When CsAg2Br3 in Immm is calculated with r2SCAN+D3(BJ)-ATM+SOC, the formation energy is -1.12 eV/atom. When rhombohedral Al2 Bi1 Na1 O6 in R3 is calculated with r2SCAN+D3(BJ)-ATM, the mean electron effective mass is 0.40 m_e. When hexagonal F1 La1 Te1 in P6₃/mmc is calculated with PBEsol, the bulk modulus is 75 GPa. We ran SevenNet-0 (machine-learned potential) on orthorhombic Ag2 Ba1 O4 Sn1 in I222 and found that its formation energy is -1.31 eV/atom.